Task: estimate the HSE06 on r2SCAN geometries result for an In atom (neighbours O at 2.05, 2.07, 2.11, 2.15 and 2.17 Å; nearest metal Zn at 3.05 Å; 3.72 Å from the defect) at interstitial H (charge 0; as H on metal; nearest metals Zn at 1.8 Å, In at 2.7 Å, In at 3.0 Å, Zn at 3.4 Å and Zn at 3.5 Å) in low-density amorphous structure of InGaZnO4 at 5.24 grams per cubic centimetre (remark: a learned potential made the glass; this form is never the stable one in HSE06).
Answer: atomic s spin population ρ_s in the PAW sphere -0.001 electrons, p contribution to the atom's net spin in its projector augmented-wave (PAW) sphere -0.001 electrons and d component of the site-projected spin magnetisation (PAW sphere) 0.000 electrons

Task: estimate the RPBE result for a nitrogen dopant on a sulfur site (N_S) in 2H-MoS2 (P63/mmc, #194) (2H polytype, lattice parameters from experiment, C3v defect in the 0 charge state).
Answer: ⟨d(N–Mo)⟩ over 3 Mo neighbors of the defect N 2.017 angstrom

Q: What does PBE0-D3(BJ) give for the gas-phase reaction ReCp(CO)2(CNMe) → ReCp(CO)(CNMe) + CO (CNMe: methyl isocyanide) (remark: not checked against measurements; a ground state's spin is unsure)?
A: The bond dissociation enthalpy at 298 K is 310.5 kJ/mol and the reaction entropy at 298 K and 1 bar is 153 J/(mol K).

Q: What does RPBE//rev-vdW-DF2 give for star-C4 adsorbed on Si-terminated tetragonal MoSi2(112) (star-C4: three bare carbon atoms around a fourth) (remark: the same calculation in rev-vdW-DF2 missed its lab check; the surface itself rearranges)?
A: The formation energy (reference species: CH4(g), H2(g)) is 9.01 eV.

Q: What does RPBE//rev-vdW-DF2 give for the RuCl(a) → Ru(a) + Cl(a) dissociation step on the Al-terminated RuAl(100) facet (remark: this method puts whole depositions too far uphill)?
A: The energy of reaction with all species adsorbed separately is 0.06 eV.

Task: estimate the DFT (r2SCAN) result for a carbon dopant on an aluminum site complexed with a vacant aluminum site (C_Al–Va_Al) in corundum (Al2O3) (charge -2, atom: C with 3 O at 1.29 Å, part of the defect).
Answer: net Bader charge on C in the ground state 2.34 e

Task: estimate the ωB97M-V//ωB97X-D3(BJ) result for gaseous Li(O2CH) (name: (formato)lithium) (remark: not checked against measurements).
Answer: IP_vert 10.50 eV and adiabatic ionization energy (rearranged cation) 9.31 eV

Q: What does r2SCAN+rVV10 give for a free-standing (001) film of 6 cation layers cut from polar orthorhombic (Pca21) ZrO2 (polar axis c, 1×2 cell, with 3 × (F⁻ added on the positive face and O replaced by F on the negative face) per 53 Å² cell) (remark: not checked against measurements)?
A: The average M–O_4c bond length on the positive polar face is 2.22 angstrom and the average Bader charge of O_4c on the P+ surface is -1.36 e.

Task: estimate the RPBE on r2SCAN geometries result for Cu dissolved in cubic TiRu (Pm-3m, #221) (Δμ_i ≤ 0 and vacancy E_f ≥ 0 as the only bounds on the rich limits, no limits from other compounds) (remark: the same calculation in r2SCAN missed its lab check; this route is in doubt).
Answer: Q (V_Ru mechanism, equilibrium, Ru-rich, from the most stable site) 7.53 eV and activation energy for Ru-vacancy-mediated diffusion at equilibrium under Ti-rich conditions, referenced to the most stable site 4.72 eV

Task: estimate the RPBE ΔSCF on r2SCAN+rVV10 geometries result for a C atom (bonded to 3 H and C; one of 4 alike) of gaseous bis(acetylacetonato)zinc (Zn(acac)2) (isolated molecule) (remark: its lab check passed, but lacked some of these elements).
Answer: carbon 1s ionisation energy referred to the vacuum level and calibrated against one measured line 290.53 eV and C 1s BE shift from C with 4 bonded H neighbors in CH4 vapor -0.31 eV

Task: estimate the DFT (r2SCAN) result for an O vacancy holding two H (charge +1; as two H on metals; the missing O was bonded to 2 In and 2 Zn; nearest metals Zn at 1.9 Å, In at 2.1 Å, In at 2.3 Å, Zn at 3.0 Å and Zn at 3.4 Å) in In-Zn-O in the amorphous phase (In:Zn at. ratio 1:2) (remark: not checked against measurements; a learned potential made the glass; this form is never the stable one in HSE06).
Answer: square root of the second central moment of the full EPR spectrum due to In, Ga and H hyperfine interactions 15.4 mT, standard deviation of the full EPR spectrum due to In, Ga and H hyperfine splittings excluding the largest-contributing nucleus 7.0 mT and spin participation ratio (as a fraction of a cell of about 160 atoms) 0.054

Task: estimate the ωB97M-V//ωB97X-D3(BJ) result for the gas-phase dissociative ionization e⁻ + AlH3(NEtMe2) → AlH2(NEtMe2) + H⁺ + 2 e⁻ (remark: not checked against measurements).
Answer: E_th (thermochemical, 0 K) 17.31 eV

Task: estimate the PBEsol on HSE06 geometries result for a vacant aluminum site complexed with a hydrogen interstitial defect (Va_Al–H_i) in wurtzite AlN (charge +1, spin 3/2, about Cs symmetry, nucleus: H with 1 N at 1.02 Å, part of the defect, 2.61 Å from the atom with the most spin) (remark: a state with opposed spins is lower; the ground state is unsure).
Answer: isotropic component of the ¹H hyperfine tensor 1.48 MHz, electron–nuclear dipolar coupling A_dip of ¹H (A∥ = A_iso + 2A_dip) 1.82 MHz and spin density integrated over the atom's Voronoi cell 0.045 electrons

Q: What does ωB97X-D3(BJ) give for gaseous OsS2⁺ (doublet, cation of: osmium disulfide)?
A: The zero-point vibrational energy (ZPVE) is 0.089 eV.

Q: What does ωB97X-D3(BJ) give for gaseous RhS2⁻ (singlet, anion of: rhodium disulfide) (remark: a ground state's spin is unsure; lacks the spin-orbit correction)?
A: The harmonic vibrational frequency of mode 1 of 3 (ascending order) is 105 cm⁻¹, the harmonic vibrational frequency of mode 2 of 3 (ascending order) is 484 cm⁻¹ and the harmonic vibrational frequency of mode 3 of 3 (ascending order) is 514 cm⁻¹.

Q: What does transition-state theory on r2SCAN+rVV10 give for the reaction O-H* + HfI4 → O-HfI3* + HI on amorphous TiO2 surface bearing 4.1 OH groups per nm² (cell footprint 1.46 nm², gas pressure set to 10 Pa) (remark: this method missed its lab check on sticking probabilities; one patch of a glass that a learned potential made)?
A: The log10 of the site-normalised net rate (s⁻¹) at 150 °C, parallel reactions not considered is 4.0, the log10 of the site-normalised net rate (s⁻¹) at 250 °C, parallel reactions not considered is 3.9, the log10 of the site-normalised net rate (s⁻¹) at 350 °C, parallel reactions not considered is 3.9 and the log10 of the site-normalised net rate (s⁻¹) at 450 °C, parallel reactions not considered is 3.9.

Q: What does PBE0-D3(BJ) give for the gas-phase reaction TiF4(NH3) → TiF4 + NH3 (remark: not checked against measurements)?
A: The bond dissociation enthalpy at 298 K is 72.0 kJ/mol and the reaction entropy at 298 K and 1 bar is 128 J/(mol K).

Q: What does rev-vdW-DF2 give for adsorbed atomic silicon on Si-terminated NiSi2(111) (slab area 1.15 × 10⁻¹⁴ cm² per cell)?
A: The work function Φ at 0.9 nm⁻² is 4.89 eV, the mean atoms-in-molecules (Bader) net charge per adsorbate at 0.9 per square nanometre is 0.14 e, the work function Φ at 2.6 nm⁻² is 5.08 eV, the mean atoms-in-molecules (Bader) net charge per adsorbate at 2.6 per square nanometre is 0.17 e, the work function Φ at 7.8 nm⁻² is 4.73 eV and the mean atoms-in-molecules (Bader) net charge per adsorbate at 7.8 per square nanometre is 0.07 e.

Task: estimate the HSE06 on r2SCAN+rVV10 geometries result for wurtzite AlN with Be on 8.33% of the cation sites and O on 8.33% of the anion sites (zero stress, single Al44Be4N44O4 SQS, lowest-energy unconstrained switching path found, 48 f.u. reversed).
Answer: theoretical band gap E_g (at the transition state) 5.1 eV

Q: What does ωB97X-D3(BJ) give for the transition state of the gas-phase addition WO2Cl2 + H2 → W(OH)2Cl2 (singlet path)?
A: The imaginary frequency magnitude is 2106 cm⁻¹, the length of the extra tungsten-hydrogen bond connecting the two reaction partners is 2.42 angstrom, the Mayer bond order of the additional W–H bond between the two reactants is 0.18 and the net Hirshfeld charge on the first reactant moiety is -0.10 e.

Task: estimate the r2SCAN-D4//ωB97X-D3(BJ) result for the gas-phase ion-pair formation e⁻ + Rh(SiH3)(CO) → Rh(SiH3)⁻ + CO⁺ + e⁻ (remark: not checked against measurements).
Answer: E_th (thermochemical, 0 K) 14.90 eV

Task: estimate the r2SCAN-D4//ωB97X-D3(BJ) result for the gas-phase dissociation GeH(NMe2)2 → GeH(NMe2) + NMe2 (remark: not checked against measurements).
Answer: BDE(0 K) 1.26 eV

Q: What does HSE06 on r2SCAN+rVV10 geometries give for B3-type AlN with cation-site occupancies of 4.17% Zn and 4.17% Si (zero external stress, random alloy modelled by one Al44Zn2Si2N48 SQS) (remark: not checked against measurements)?
A: The energy difference from the wurtzite phase, E − E_wurtzite is 54.7 meV per formula unit.

Q: What does CCSD(T)//PBE0-D3(BJ) give for the gas-phase reaction Cd(OEt)2 → Cd(OH)(OEt) + C2H4 (remark: not checked against measurements)?
A: The enthalpy of reaction at 298 K is 47.8 kJ/mol.